Calculated properties

With PBEsol ΔSCF on r2SCAN+rVV10 geometries, we obtain for a C atom (in C11H24N3Zr; bonded to H, 2 C and Zr; one of 5 alike) of reacted ZrCp(NMe2)3 (turned into C11H24N3Zr (with H from the slab, on O)) on a-SiO₂ functionalized with OH at 4.1 groups/nm² (coverage 0.69 per nm²) (remark: not checked against measurements; one small patch, and a learned potential made the glass; the surface is metastable, as it has a lower form; other products may be lower) a core-level C 1s binding-energy shift (relative to C bonded to H, 2 C and Zr in gaseous ZrCp(NMe2)3) of -0.12 eV.